Within r²SCAN, a Ga atom (bonded to 4 O; 3.62 Å from the defect) at an O vacancy holding one H (charge -1; as H on metal; the missing O was bonded to 2 In, 1 Ga and 1 Zn; nearest metals In at 1.9 Å, Ga at 1.9 Å, Zn at 2.0 Å, In at 2.7 Å and Ga at 3.6 Å) in melt-quenched amorphous InGaZnO$_4$ (quench rate 270 K/ps) (remark: not checked against measurements; a learned potential made the glass; it may ionize in a larger cell; metals trap two of the electrons, and in HSE06 such forms are almost never as stable as charge +1; without the cell's charged background, about 0.2 eV higher per unit of positive charge; with the core hole its sign may differ) is found to have an initial-state Ga 1s binding-energy shift (relative to its element's mean in the defect-free film) of 0.09 eV and an initial-state Ga 1s binding-energy shift (relative to the same atom without the defect) of 0.00 eV.